MoRh2 [P63/mmc] / PBEsol / single-crystal elastic constant C33: 475.2 GPa / single-crystal elastic constant C44: 47.72 GPa / Drude plasma energy ħω_p averaged over directions: 3.917 eV / Drude ħω_p (ab-plane component): 3.972 eV / Drude plasma energy ħω_p along the c axis: 3.804 eV / product of resistivity and electron mean free path, averaged over directions: 10.70 10⁻¹⁶ Ω m²
Mg2CuInS4 [I-42m] / PBEsol / single-crystal elastic constant C33: 82.55 GPa / single-crystal elastic constant C44: 30.19 GPa / polycrystalline Poisson's ratio ν (Hill average): 0.354 / polycrystalline longitudinal elastic wave velocity v_l: 5.254 km/s / aggregate shear-wave velocity V_S: 2.496 km/s / elastic Debye temperature θ_D: 300.1 K
AlSc4Zr [P4/mmm] / PBEsol / single-crystal elastic constant C33: 90.74 GPa / single-crystal elastic constant C44: 62.49 GPa / Drude plasma energy ħω_p averaged over directions: 2.848 eV / Drude ħω_p (ab-plane component): 3.082 eV / Drude plasma energy ħω_p along the c axis: 2.309 eV / product of resistivity and electron mean free path, averaged over directions: 16.70 10⁻¹⁶ Ω m²
HfTiSe2Te2 [P-3m1] / optB88-vdW / single-crystal elastic constant C33: 40.04 GPa / single-crystal elastic constant C44: 12.85 GPa / polycrystalline Poisson's ratio ν (Hill average): 0.236
ZrSnTe [P4/nmm] / PBEsol / single-crystal elastic constant C33: 185.9 GPa / single-crystal elastic constant C44: 59.00 GPa / polycrystalline Poisson's ratio ν (Hill average): 0.236 / polycrystalline longitudinal elastic wave velocity v_l: 4.680 km/s / aggregate shear-wave velocity V_S: 2.750 km/s / elastic Debye temperature θ_D: 316.0 K
BaAl2S4 [I422] / PBEsol / single-crystal elastic constant C33: 107.5 GPa / single-crystal elastic constant C44: 21.41 GPa / polycrystalline Poisson's ratio ν (Hill average): 0.257 / polycrystalline longitudinal elastic wave velocity v_l: 4.594 km/s / aggregate shear-wave velocity V_S: 2.627 km/s / elastic Debye temperature θ_D: 298.5 K
BaAuGe3 [I4mm] / PBEsol / single-crystal elastic constant C33: 113.3 GPa / single-crystal elastic constant C44: 46.68 GPa / Drude plasma energy ħω_p averaged over directions: 4.902 eV / Drude ħω_p (ab-plane component): 5.735 eV / Drude plasma energy ħω_p along the c axis: 2.515 eV / product of resistivity and electron mean free path, averaged over directions: 19.71 10⁻¹⁶ Ω m²
Sn3TeS3Se2 [P3m1] / rVV10 / single-crystal elastic constant C33: 32.28 GPa / single-crystal elastic constant C44: 7.88 GPa / polycrystalline Poisson's ratio ν (Hill average): 0.317
TaPd6Al [P4/mmm] / HSE06 / single-crystal elastic constant C33: 287.4 GPa / single-crystal elastic constant C44: 112.3 GPa / polycrystalline Poisson's ratio ν (Hill average): 0.293 / polycrystalline longitudinal elastic wave velocity v_l: 5.238 km/s / aggregate shear-wave velocity V_S: 2.837 km/s / elastic Debye temperature θ_D: 383.8 K
VAgGa2 [P4/mmm] / PBEsol / single-crystal elastic constant C33: 177.4 GPa / single-crystal elastic constant C44: 28.21 GPa / Drude plasma energy ħω_p averaged over directions: 4.021 eV / Drude ħω_p (ab-plane component): 4.057 eV / Drude plasma energy ħω_p along the c axis: 3.946 eV / product of resistivity and electron mean free path, averaged over directions: 15.38 10⁻¹⁶ Ω m²
CaSc2Rh3 [P4/mmm] / HSE06 / single-crystal elastic constant C33: 191.6 GPa / single-crystal elastic constant C44: 45.62 GPa / polycrystalline Poisson's ratio ν (Hill average): 0.291 / polycrystalline longitudinal elastic wave velocity v_l: 5.172 km/s / aggregate shear-wave velocity V_S: 2.807 km/s / elastic Debye temperature θ_D: 358.8 K
SrZn2CdGa [I4mm] / PBEsol / single-crystal elastic constant C33: 84.90 GPa / single-crystal elastic constant C44: 19.47 GPa / Drude plasma energy ħω_p averaged over directions: 5.695 eV / Drude ħω_p (ab-plane component): 5.570 eV / Drude plasma energy ħω_p along the c axis: 5.936 eV / product of resistivity and electron mean free path, averaged over directions: 12.26 10⁻¹⁶ Ω m²
Ta3V3N4 [P4mm] / PBEsol / single-crystal elastic constant C33: 529.2 GPa / single-crystal elastic constant C44: 79.31 GPa / polycrystalline Poisson's ratio ν (Hill average): 0.303 / polycrystalline longitudinal elastic wave velocity v_l: 6.548 km/s / aggregate shear-wave velocity V_S: 3.481 km/s / elastic Debye temperature θ_D: 525.0 K
NbWS2Te2 [P3m1] / rVV10 / single-crystal elastic constant C33: 53.42 GPa / single-crystal elastic constant C44: 3.71 GPa / polycrystalline Poisson's ratio ν (Hill average): 0.317
LaAu4 [I4/mmm] / PBEsol / single-crystal elastic constant C33: 154.9 GPa / single-crystal elastic constant C44: 15.82 GPa / polycrystalline Poisson's ratio ν (Hill average): 0.417 / polycrystalline longitudinal elastic wave velocity v_l: 3.118 km/s / aggregate shear-wave velocity V_S: 1.176 km/s / elastic Debye temperature θ_D: 144.2 K
ordered BaS0.25Se0.75 [P4/mmm] / LDA / single-crystal elastic constant C33: 108.2 GPa / single-crystal elastic constant C44: 16.43 GPa / polycrystalline Poisson's ratio ν (Hill average): 0.265 / polycrystalline longitudinal elastic wave velocity v_l: 3.958 km/s / aggregate shear-wave velocity V_S: 2.239 km/s / elastic Debye temperature θ_D: 229.9 K
Sr2PdGa3 [P-6m2] / PBEsol / single-crystal elastic constant C33: 47.76 GPa / single-crystal elastic constant C44: 24.96 GPa / polycrystalline Poisson's ratio ν (Hill average): 0.284 / polycrystalline longitudinal elastic wave velocity v_l: 3.865 km/s / aggregate shear-wave velocity V_S: 2.122 km/s / elastic Debye temperature θ_D: 242.7 K
TiNbSe4 [P-3m1] / HSE06+D3(BJ) / single-crystal elastic constant C33: 76.45 GPa / single-crystal elastic constant C44: 31.22 GPa / polycrystalline Poisson's ratio ν (Hill average): 0.193
Zr3CuZn2 [P4/mmm] / PBEsol / single-crystal elastic constant C33: 137.2 GPa / single-crystal elastic constant C44: 53.50 GPa / Drude plasma energy ħω_p averaged over directions: 3.389 eV / Drude ħω_p (ab-plane component): 3.368 eV / Drude plasma energy ħω_p along the c axis: 3.431 eV / product of resistivity and electron mean free path, averaged over directions: 14.65 10⁻¹⁶ Ω m²
HgCd3S3Se [R3m] / B3LYP / single-crystal elastic constant C33: 86.40 GPa / single-crystal elastic constant C44: 15.88 GPa / polycrystalline Poisson's ratio ν (Hill average): 0.338 / polycrystalline longitudinal elastic wave velocity v_l: 3.747 km/s / aggregate shear-wave velocity V_S: 1.855 km/s / elastic Debye temperature θ_D: 204.8 K
MgSc2HfO6 [R3] / PBEsol / single-crystal elastic constant C33: 245.8 GPa / single-crystal elastic constant C44: 80.16 GPa / polycrystalline Poisson's ratio ν (Hill average): 0.297 / polycrystalline longitudinal elastic wave velocity v_l: 7.032 km/s / aggregate shear-wave velocity V_S: 3.781 km/s / elastic Debye temperature θ_D: 557.3 K
CuSnS3 [R-3] / rVV10 / single-crystal elastic constant C33: 35.92 GPa / single-crystal elastic constant C44: 6.01 GPa / polycrystalline Poisson's ratio ν (Hill average): 0.345
WSnS2Se2 [P-6m2] / rVV10 / single-crystal elastic constant C33: 50.81 GPa / single-crystal elastic constant C44: 2.50 GPa / polycrystalline Poisson's ratio ν (Hill average): 0.373
BaCaZn2Sn2 [P-3m1] / HSE06 / single-crystal elastic constant C33: 41.46 GPa / single-crystal elastic constant C44: 31.37 GPa / polycrystalline Poisson's ratio ν (Hill average): 0.186 / polycrystalline longitudinal elastic wave velocity v_l: 3.900 km/s / aggregate shear-wave velocity V_S: 2.421 km/s / elastic Debye temperature θ_D: 261.0 K
Cd2Zn4SeTe5 [P3m1] / PBEsol / single-crystal elastic constant C33: 89.78 GPa / single-crystal elastic constant C44: 16.70 GPa / polycrystalline Poisson's ratio ν (Hill average): 0.320 / polycrystalline longitudinal elastic wave velocity v_l: 3.577 km/s / aggregate shear-wave velocity V_S: 1.840 km/s / elastic Debye temperature θ_D: 199.8 K
PbGe3 [R-3m] / PBEsol / single-crystal elastic constant C33: 95.85 GPa / single-crystal elastic constant C44: 23.33 GPa / polycrystalline Poisson's ratio ν (Hill average): 0.283 / polycrystalline longitudinal elastic wave velocity v_l: 3.621 km/s / aggregate shear-wave velocity V_S: 1.993 km/s / elastic Debye temperature θ_D: 220.2 K
Al2SnTe [I-42d] / GAM / single-crystal elastic constant C33: 59.01 GPa / single-crystal elastic constant C44: 27.46 GPa / polycrystalline Poisson's ratio ν (Hill average): 0.241 / polycrystalline longitudinal elastic wave velocity v_l: 4.145 km/s / aggregate shear-wave velocity V_S: 2.420 km/s / elastic Debye temperature θ_D: 250.6 K
SrCdF4 [I41/a] / r²SCAN / single-crystal elastic constant C33: 91.24 GPa / single-crystal elastic constant C44: 26.64 GPa / polycrystalline Poisson's ratio ν (Hill average): 0.296 / polycrystalline longitudinal elastic wave velocity v_l: 4.340 km/s / aggregate shear-wave velocity V_S: 2.336 km/s / elastic Debye temperature θ_D: 318.0 K
CdBi2HfO6 [R3] / PBEsol / single-crystal elastic constant C33: 108.2 GPa / single-crystal elastic constant C44: 29.63 GPa / polycrystalline Poisson's ratio ν (Hill average): 0.374 / polycrystalline longitudinal elastic wave velocity v_l: 3.824 km/s / aggregate shear-wave velocity V_S: 1.714 km/s / elastic Debye temperature θ_D: 236.2 K
HfTiSi [I4/mmm] / PBEsol / single-crystal elastic constant C33: 315.9 GPa / single-crystal elastic constant C44: 97.33 GPa / polycrystalline Poisson's ratio ν (Hill average): 0.289
CoNiW2As4 [P-3m1] / HSE06 / single-crystal elastic constant C33: 322.4 GPa / single-crystal elastic constant C44: 143.7 GPa / polycrystalline Poisson's ratio ν (Hill average): 0.262 / polycrystalline longitudinal elastic wave velocity v_l: 5.518 km/s / aggregate shear-wave velocity V_S: 3.133 km/s / elastic Debye temperature θ_D: 422.6 K
MgScGe2 [P4/mmm] / PBEsol / single-crystal elastic constant C33: 150.1 GPa / single-crystal elastic constant C44: 27.45 GPa / Drude plasma energy ħω_p averaged over directions: 6.865 eV / Drude ħω_p (ab-plane component): 7.353 eV / Drude plasma energy ħω_p along the c axis: 5.768 eV / product of resistivity and electron mean free path, averaged over directions: 8.984 10⁻¹⁶ Ω m²